Simulation summary

Sn$_{3}$SeTe$_{2}$ in C2/m, +1.6% uniaxial strain along [010]; PET-MAD-S 1.6 (machine-learned potential); strain-induced change in total energy 1.001 meV/atom; applied uniaxial stress (σ > 0 for tension) 0.641 GPa
Ag5CuSn2 in Pmm2, -2% biaxial strain in the (010) plane; vdW-DF-cx (remark: doubtful); strain-induced change in total energy 6.629 meV/atom
w-BN in P6$_{3}$mc, +1% uniaxial strain along [0001]; PET-MAD-S 1.6+D3(BJ) (machine-learned potential); strain-induced change in total energy 1.907 meV/atom; applied uniaxial stress (σ > 0 for tension) 10.15 GPa
kesterite Cu$_{2}$ZnSnSe$_{4}$, -2.25% biaxial strain in the (001) plane; PBE+D3(BJ); strain-induced change in total energy 4.637 meV/atom; mean in-plane normal stress in the tension-positive convention -1.442 GPa
tetragonal perovskite PbTiO$_{3}$, +1% biaxial strain in the (001) plane; PET-OMat-S (machine-learned potential) (remark: doubtful: it relaxed to a cell whose proportions differ from the given one's by over 8%); strain-induced change in total energy 1.399 meV/atom; mean in-plane normal stress in the tension-positive convention 1.632 GPa
VGe$_{3}$ in Pm-3n, +2.4% uniaxial strain along [111]; SCAN (remark: doubtful); strain-induced change in total energy 0.438 meV/atom; applied uniaxial stress (σ > 0 for tension) 0.770 GPa
ordered Si$_{0.5}$Ge$_{2.5}$N$_{4}$ in Pm, +1.5% uniaxial strain along [001]; GGA-PBEsol; strain-induced change in total energy 1.839 meV/atom; applied uniaxial stress (σ > 0 for tension) 3.414 GPa
ordered ZnS$_{0.5}$Te$_{0.5}$ in R3m, +1.5% uniaxial strain along [0001]; r²SCAN; strain-induced change in total energy 1.503 meV/atom; applied uniaxial stress (σ > 0 for tension) 1.542 GPa